Calculated properties

According to DFT (PBEsol), pseudomorphic platinum on the bare (100) face of cubic-phase TaN (remark: the same calculation in r2SCAN+rVV10 missed its lab check on wetting; the program warned about an electronic state; depends on the slab's thickness, as the crystal is unstable; includes a change of the substrate itself; a soft, vacancy-free slab, unlike the real crystal; the slab's layers can slide, which moves energies by 0.2 eV) has an Eb per atom at 1 ML vs. free atoms (positive = bound) of 6.10 eV.
According to rev-vdW-DF2, Pt grown pseudomorphically on Pd(100) (remark: the same calculation in r2SCAN+rVV10 missed its lab check on wetting; the program warned about an electronic state) has an Eb per atom at 1 ML vs. free atoms (positive = bound) of 5.80 eV.
At the DFT (PBEsol) level, pseudomorphic Pb on bare ZrN(100) (remark: the same calculation in r2SCAN+rVV10 missed its lab check on wetting; the program warned about an electronic state) shows an Eb per atom at 1 ML vs. free atoms (positive = bound) of 3.28 eV.
At the DFT (PBEsol) level, pseudomorphic V on bare TiN(100) (remark: the same calculation in r2SCAN+rVV10 missed its lab check on wetting; the program warned about an electronic state) shows an Eb per atom at 1 ML vs. free atoms (positive = bound) of 4.81 eV.